First-principles data

* non-crystalline In-Zn oxide of metal composition In:Zn = 5:1, O atom (bonded to 3 In and 1 Zn; 3.60 Å from the defect) at interstitial H (charge -1; as a hydroxyl; nearest metals Zn at 2.2 Å, In at 2.4 Å, In at 2.5 Å, In at 2.7 Å and In at 3.1 Å): DFT (r2SCAN) (remark: not checked against measurements; a learned potential made the glass; the structure isn't a minimum in HSE06; it may ionize in a larger cell; metals trap two of the electrons, and in HSE06 such forms are almost never as stable as charge +1; includes a lasting rearrangement of the glass; without the cell's charged background, about 0.2 eV higher per unit of positive charge; with the core hole its sign may differ) initial-state O 1s core-level binding energy shift relative to the O average in the defect-free film 0.26 eV, O 1s BE shift (initial state only, same atom, defective minus pristine) -0.04 eV
* a-InGaZnO (In:Ga:Zn = 1:4:1), O atom (bonded to 1 In and 2 Ga; 2.95 Å from the defect) at an O vacancy with one H 2.0 Å away (charge -1; as H on metal; the missing O was bonded to 1 In and 2 Ga; the metals nearest to the vacant site are Ga at 1.5 Å, In at 1.6 Å, Ga at 2.3 Å, Ga at 3.3 Å and Zn at 3.6 Å): DFT (r2SCAN) (remark: not checked against measurements; a learned potential made the glass; metals trap two of the electrons, and in HSE06 such forms are almost never as stable as charge +1; without the cell's charged background, about 0.2 eV higher per unit of positive charge; with the core hole its sign may differ) initial-state O 1s core-level binding energy shift relative to the O average in the defect-free film -0.09 eV, O 1s BE shift (initial state only, same atom, defective minus pristine) -0.32 eV
* amorphous In-Ga-Zn oxide (In:Ga:Zn = 2:3:1), O atom (bonded to 1 In, 2 Ga and 1 Zn; 3.50 Å from the defect) at interstitial H (charge +1; as a hydroxyl; nearest metals Ga at 2.5 Å, In at 2.7 Å, In at 2.9 Å, Zn at 3.1 Å and Ga at 3.1 Å): DFT (r2SCAN) (remark: not checked against measurements; a learned potential made the glass; without the cell's charged background, about 0.2 eV higher per unit of positive charge; with the core hole its sign may differ) initial-state O 1s core-level binding energy shift relative to the O average in the defect-free film -0.35 eV, O 1s BE shift (initial state only, same atom, defective minus pristine) 0.28 eV
* a-InGaZnO (In:Ga:Zn = 1:3:2), O atom (bonded to 1 In, 1 Ga and 1 Zn; 2.77 Å from the defect) at an O vacancy with one H 3.9 Å away (charge -1; as H on metal; the missing O was bonded to 1 Ga and 3 Zn; the metals nearest to the vacant site are Ga at 1.6 Å, Zn at 1.6 Å, Ga at 2.0 Å, Ga at 3.2 Å and Ga at 3.3 Å): DFT (r2SCAN) (remark: not checked against measurements; a learned potential made the glass; it may ionize in a larger cell; metals trap two of the electrons, and in HSE06 such forms are almost never as stable as charge +1; without the cell's charged background, about 0.2 eV higher per unit of positive charge; with the core hole its sign may differ) initial-state O 1s core-level binding energy shift relative to the O average in the defect-free film -0.83 eV, O 1s BE shift (initial state only, same atom, defective minus pristine) -0.19 eV
* non-crystalline In-Ga oxide of metal composition In:Ga = 2:1, O atom (bonded to 2 In and 2 Ga; 2.61 Å from the defect) at an O vacancy (charge 0; the missing O was bonded to 2 In and 1 Ga; nearest metals In at 1.7 Å, Ga at 1.9 Å, In at 2.4 Å, In at 3.4 Å and In at 3.4 Å): DFT (r2SCAN) (remark: not checked against measurements; a learned potential made the glass; it may ionize in a larger cell; with the core hole its sign may differ) initial-state O 1s core-level binding energy shift relative to the O average in the defect-free film -0.06 eV, O 1s BE shift (initial state only, same atom, defective minus pristine) 0.19 eV
* non-crystalline Ga-Zn oxide of metal composition Ga:Zn = 1:1, O atom (bonded to 1 Ga and 3 Zn; 2.92 Å from the defect) at interstitial H (charge -1; as a hydroxyl; nearest metals Zn at 2.2 Å, Zn at 2.5 Å, Ga at 2.7 Å, Ga at 2.8 Å and Ga at 3.0 Å): DFT (r2SCAN) (remark: not checked against measurements; a learned potential made the glass; metals trap two of the electrons; without the cell's charged background, about 0.2 eV higher per unit of positive charge; with the core hole its sign may differ) initial-state O 1s core-level binding energy shift relative to the O average in the defect-free film 0.18 eV, O 1s BE shift (initial state only, same atom, defective minus pristine) -0.16 eV
* non-crystalline In-Ga oxide of metal composition In:Ga = 1:1, O atom (neighbours Ga at 1.98 Å (which has 5 O), In at 2.03 Å (4 O), In at 2.16 Å (5 O); 2.78 Å from the defect) at an O vacancy (charge +2; the missing O was bonded to 1 In and 2 Ga; nearest metals In at 2.4 Å, Ga at 2.9 Å, In at 3.3 Å, Ga at 3.4 Å and Ga at 3.5 Å): DFT (r2SCAN) (remark: not checked against measurements; a learned potential made the glass; includes a lasting rearrangement of the glass; without the cell's charged background, about 0.2 eV higher per unit of positive charge; with the core hole its sign may differ) initial-state O 1s core-level binding energy shift relative to the O average in the defect-free film 0.20 eV, O 1s BE shift (initial state only, same atom, defective minus pristine) 0.38 eV
* amorphous In-Zn oxide (In:Zn = 2:1), O atom (bonded to 3 In; 2.87 Å from the defect) at an O vacancy (charge +2; the missing O was bonded to 4 In and 1 Zn; nearest metals In at 2.3 Å, In at 2.3 Å, Zn at 2.4 Å, In at 2.4 Å and In at 2.5 Å): DFT (r2SCAN) (remark: not checked against measurements; a learned potential made the glass; without the cell's charged background, about 0.2 eV higher per unit of positive charge; with the core hole its sign may differ) initial-state O 1s core-level binding energy shift relative to the O average in the defect-free film 0.54 eV, O 1s BE shift (initial state only, same atom, defective minus pristine) 0.90 eV
* non-crystalline In-Ga oxide of metal composition In:Ga = 1:2, O atom (bonded to 2 In and 1 Ga; 3.34 Å from the defect) at interstitial H (charge +1; as a hydroxyl; nearest metals In at 2.5 Å, In at 2.5 Å, In at 2.7 Å, Ga at 2.7 Å and Ga at 2.7 Å): DFT (r2SCAN) (remark: not checked against measurements; a learned potential made the glass; without the cell's charged background, about 0.2 eV higher per unit of positive charge; with the core hole its sign may differ) initial-state O 1s core-level binding energy shift relative to the O average in the defect-free film -0.74 eV, O 1s BE shift (initial state only, same atom, defective minus pristine) 0.06 eV
* non-crystalline In-Zn oxide of metal composition In:Zn = 1:2, O atom (bonded to 2 In and 2 Zn; 3.86 Å from the defect) at interstitial H (charge +1; as a hydroxyl; nearest metals Zn at 2.4 Å, Zn at 2.4 Å, Zn at 2.5 Å, Zn at 2.6 Å and In at 2.6 Å): DFT (r2SCAN) (remark: not checked against measurements; a learned potential made the glass; without the cell's charged background, about 0.2 eV higher per unit of positive charge; with the core hole its sign may differ) initial-state O 1s core-level binding energy shift relative to the O average in the defect-free film 0.31 eV, O 1s BE shift (initial state only, same atom, defective minus pristine) 0.53 eV
* non-crystalline Ga-Zn oxide of metal composition Ga:Zn = 5:1, O atom (bonded to 2 Ga and 1 Zn; 2.87 Å from the defect) at an O vacancy holding one H (charge -1; as H on metal; the missing O was bonded to 3 Ga; nearest metals Ga at 1.6 Å, Ga at 1.7 Å, Ga at 2.2 Å, Ga at 3.2 Å and Ga at 3.3 Å): DFT (r2SCAN) (remark: not checked against measurements; a learned potential made the glass; metals trap two of the electrons; without the cell's charged background, about 0.2 eV higher per unit of positive charge; with the core hole its sign may differ) initial-state O 1s core-level binding energy shift relative to the O average in the defect-free film -0.27 eV, O 1s BE shift (initial state only, same atom, defective minus pristine) -0.11 eV
* a-InGaZnO (In:Ga:Zn = 3:2:1), O atom (bonded to 2 In, 1 Ga and 1 Zn; 3.00 Å from the defect) at interstitial H (charge +1; as a hydroxyl; nearest metals Ga at 2.5 Å, In at 2.6 Å, In at 2.7 Å, In at 2.8 Å and In at 2.8 Å): DFT (r2SCAN) (remark: not checked against measurements; a learned potential made the glass; without the cell's charged background, about 0.2 eV higher per unit of positive charge; with the core hole its sign may differ) initial-state O 1s core-level binding energy shift relative to the O average in the defect-free film 0.42 eV, O 1s BE shift (initial state only, same atom, defective minus pristine) 0.50 eV